Li3 O4 Os1 (C2/m) by DFT-HSE06 (remark: not the ground state; doubtful) => theoretical energy band gap 0.38 eV
Li4 O4 Pt1 (I4/m) by OFR2 (remark: doubtful: a missing or small moment may come from starting with too little spin, or none) => DOS within ~0.4 eV of EF 0.702 states/eV per atom
Bi8 Rh3 Y4 (P-4m2), neutral yttrium-on-bismuth antisite defect (site 2 of 4), pure-element reservoirs, 30-atom supercell by DFT-HSE06 (remark: doubtful: it includes the strain energy of another functional's geometry) => ΔEf -0.36 eV
Mg2 P4 Si1 Sn1 (I-4), lead on the tin site, site fraction 1/8 by DFT-HSE06 => theoretical largest spacing between adjacent energy levels near the Fermi level 2.150 eV, theoretical gap between the highest occupied and lowest unoccupied levels 2.150 eV
HfZrS2Se2 (Cm), sheet, 1 layer by r2SCAN+D3(BJ) => heat of formation -1.64 eV/atom
Rb2Ag2SeTe (P-6m2) by DFT-HSE06 => theoretical largest spacing between adjacent energy levels near the Fermi level 0.749 eV, theoretical gap between the highest occupied and lowest unoccupied levels 0.749 eV
Zr2Si (I4/mcm), La substituting for Zr, 1 in 16 by vdW-DF3-opt2 (remark: doubtful: it includes the strain energy of another functional's geometry) => energy of substitution 1.61 eV
Ag1 Sc1 Te2 (R3m), (11-20) surface, film thickness 8.4 Å by DFT-r2SCAN => VBM depth below vacuum 5.54 eV